First-principles data

PET-MAD-S 1.6 (machine-learned potential) gives In3AlP2Sb2 [Amm2] (remark: without LO-TO splitting) a highest optical phonon frequency at Γ of 352 1/cm.

PBE predicts that Si2GeSn [P3m1] (external pressure of 2 GPa) (remark: without LO-TO splitting) has a highest optical phonon frequency at Γ of 454 1/cm.

PBE+D3(BJ) predicts that Na2Te3 [Cmce] (remark: without LO-TO splitting) has a highest optical phonon frequency at Γ of 173 1/cm.

optB88-vdW predicts that AuCu3-type YSn3 (uniaxial strain ∥ [111]: -3.6%) (remark: without LO-TO splitting) has a highest optical phonon frequency at Γ of 145 1/cm.

MACE-MPA-0 (machine-learned potential) gives La2CdSnO6 [P4/mmm] (remark: without LO-TO splitting) a highest optical phonon frequency at Γ of 747 1/cm.

PET-OMAD-S (machine-learned potential) predicts that In2Al5As5Sb2 [R3m] (remark: without LO-TO splitting) has a highest optical phonon frequency at Γ of 361 1/cm.

PBE predicts that B2S2Te [I41md] (external pressure of 1.5 GPa) (remark: without LO-TO splitting) has a highest optical phonon frequency at Γ of 767 1/cm.

PBEsol gives CdZn3S4 [P3m1] (remark: without LO-TO splitting) a highest optical phonon frequency at Γ of 343 1/cm.